Calculated properties

BAl2InSb2As2 (Amm2) by PBEsol => BAl3Sb2As2–BIn3Sb2As2 mixing energy (Amm2 endmembers as reference) 14.77 meV atom⁻¹